DFT-LDA predicts that Zr₂MgAl (No. 47) has a density of states within about 0.2 eV of the Fermi energy of 0.795 states/eV per atom and a mean carrier speed at the Fermi energy of 3.323 10⁵ m/s.
OFR2 gives L21 MnCo₂Sn (-3% uniaxial strain along [110]) a density of states within about 0.2 eV of the Fermi energy of 0.349 states/eV per atom, a mean carrier speed at the Fermi energy of 5.197 10⁵ m/s, a spin polarization near the Fermi level of 71.78 % and a largest atomic spin magnetic moment of 3.243 μB. In the lab, unstrained MnCo2Sn (L2_1, Fm-3m) shows an ordered moment of 3.6 μB (for Mn).
HSEsol predicts that VGeSb (No. 107) has a density of states within about 0.2 eV of the Fermi energy of 0.182 states/eV per atom and a mean carrier speed at the Fermi energy of 3.413 10⁵ m/s.
rSCAN predicts that SrCuAg (No. 187) has a density of states within about 0.2 eV of the Fermi energy of 0.390 states/eV per atom.
HSE06 hybrid DFT gives Y₂IrSi (No. 38) (-2% uniaxial strain along [001]) a density of states within about 0.2 eV of the Fermi energy of 0.497 states/eV per atom, a mean carrier speed at the Fermi energy of 3.866 10⁵ m/s, a strain energy of 2.338 meV atom⁻¹ and a σ_uniaxial (tensile > 0) of -1.634 GPa.
HISS gives YV₂Ga₂ (No. 139) (at 10 GPa) a density of states within about 0.2 eV of the Fermi energy of 0.652 states/eV per atom.
DFT (PBEsol) gives YbNi4Zn (F-43m) (on the lattice of YbNi4Au) (remark: doubtful) a density of states within about 0.2 eV of the Fermi energy of 2.507 states/eV per atom and a spin polarization near the Fermi level of -43.52 %.
DFT (PBEsol) gives Y₃GaN (No. 221) (+1.6% uniaxial strain along [001]) a density of states within about 0.2 eV of the Fermi energy of 0.361 states/eV per atom, a direction-averaged Drude plasma frequency of 3.221 eV, a basal-plane Drude plasma energy ħω_p of 3.198 eV, an unscreened plasma frequency along c of 3.267 eV, a mean ρ_0 × λ over crystal directions of 22.56 10⁻¹⁶ Ω m² and an ab-plane ρ × λ of 22.93 10⁻¹⁶ Ω m².
WC predicts that CaTi₂Ir₂ (No. 139) has a density of states within about 0.2 eV of the Fermi energy of 0.834 states/eV per atom.
vdW-DF2 gives TiFeCoGa (No. 216) a density of states within about 0.2 eV of the Fermi energy of 0.239 states/eV per atom and a mean carrier speed at the Fermi energy of 2.000 10⁵ m/s.
DFT (PBEsol) predicts that Zr₂PdAu (No. 123) has a density of states within about 0.2 eV of the Fermi energy of 0.960 states/eV per atom, a mean carrier speed at the Fermi energy of 5.284 10⁵ m/s, a G_VRH of 31.95 GPa, an E_Hill of 89.18 GPa, an elastic stiffness coefficient c11 of 171.2 GPa and an elastic stiffness coefficient c12 of 101.5 GPa.
OFR2 predicts that SnPbSi (No. 44) has a density of states within about 0.2 eV of the Fermi energy of 0.185 states/eV per atom.
r²SCAN+SOC predicts that Sn4PbGeSi2 (Cm) (+3% biaxial strain in the (001) plane) has a density of states within about 0.2 eV of the Fermi energy of 0.103 states/eV per atom, a strain energy of 14.61 meV atom⁻¹ and a mean in-plane stress (negative in compression) of 2.492 GPa.
OFR2 gives Hf₂Ti₂CN₃ (No. 164) a density of states within about 0.2 eV of the Fermi energy of 0.301 states/eV per atom.
r2SCAN meta-GGA gives InTlS₂ (No. 140) a density of states within about 0.2 eV of the Fermi energy of 0.166 states/eV per atom.
DFT-LDA predicts that MoTeS4 (P2/m) (+3% biaxial strain in the (100) plane) has a density of states within about 0.2 eV of the Fermi energy of 0.772 states/eV per atom, a spin polarization near the Fermi level of 6.79 % and a largest atomic spin magnetic moment of 0.689 μB.
DFT-LDA predicts that Ta3W2Mo (P4/mmm) has a density of states within about 0.2 eV of the Fermi energy of 0.717 states/eV per atom.
WC gives Sc₂S (No. 164) (+3.6% uniaxial strain along [1-100], other dimensions held) a density of states within about 0.2 eV of the Fermi energy of 1.102 states/eV per atom, a mean carrier speed at the Fermi energy of 2.140 10⁵ m/s, a strain energy of 12.08 meV atom⁻¹ and a σ_uniaxial (tensile > 0) of 4.901 GPa.
r²SCAN-L predicts that MgYZn₂Pb (No. 119) has a density of states within about 0.2 eV of the Fermi energy of 0.246 states/eV per atom.
DFT-LDA predicts that MgSnZn2Te4 (C2/m) (on the lattice of CdSnZn2Te4) has a density of states within about 0.2 eV of the Fermi energy of 0.161 states/eV per atom.
HSE06+D3(BJ) gives NbTi₂Se₆ (No. 148) a density of states within about 0.2 eV of the Fermi energy of 0.337 states/eV per atom.
DFT (PBEsol) predicts that AlAuOSe (No. 67) has a density of states within about 0.2 eV of the Fermi energy of 0.164 states/eV per atom.
DFT (PBEsol) predicts that B2 NiMn (Pm-3m) has a density of states within about 0.2 eV of the Fermi energy of 0.766 states/eV per atom, a mean carrier speed at the Fermi energy of 3.535 10⁵ m/s, a spin polarization near the Fermi level of -64.40 % and a largest atomic spin magnetic moment of 3.428 μB.
r2SCAN meta-GGA gives Y₅Mg (No. 187) a density of states within about 0.2 eV of the Fermi energy of 1.743 states/eV per atom, a direction-averaged Drude plasma frequency of 2.446 eV, a basal-plane Drude plasma energy ħω_p of 2.557 eV, an unscreened plasma frequency along c of 2.208 eV, a mean ρ_0 × λ over crystal directions of 17.71 10⁻¹⁶ Ω m² and an ab-plane ρ × λ of 16.30 10⁻¹⁶ Ω m².